[r²SCAN] Ag12Zn3Ga (P4/mmm), neutral Ag vacancy (site 3 of 5), 32-atom cell: DOS within ~0.4 eV of EF = 0.269 states/eV per atom
[rev-vdW-DF2] 1T-HfTe2 (P-3m1), freestanding sheet, 1 layer: ΔHf = -0.73 eV/atom
[TM] LaOH (F-43m), neutral Li interstitial, 24-atom cell, from the pure elements: formation enthalpy = 1.31 eV
[PET-OMAD-S+D3(BJ) (machine-learned potential)] RhTeBr (C2/m) (remark: doubtful: it relaxed to a cell whose proportions differ from the given one's by over 8%): Hill-averaged shear modulus GH = 28.19 GPa, VRH-averaged elastic modulus E = 72.35 GPa, Poisson's ratio νH in the Hill approximation = 0.283
[SCAN+rVV10] Ag5InF8 (I-4), neutral Ag vacancy (VAg) (11-fold site), 28-atom cell, from the pure elements (remark: doubtful: it includes the strain energy of another functional's geometry): formation enthalpy = 0.88 eV
[HSE12] Cd2ZnS3 (P63mc), (10-10) surface, 3.5 Å film: theoretical Eg = 3.47 eV
[r²SCAN] Ti5In2N3 (R-3m): DOS within ~0.4 eV of EF = 0.507 states/eV per atom
[GGA-PBEsol] K2RuO2F4 (C2/m), neutral H at an interstitial site (H_i), 36-atom cell: net spin magnetisation per cell = 1 μB, highest spin moment of any atom = 0.439 μB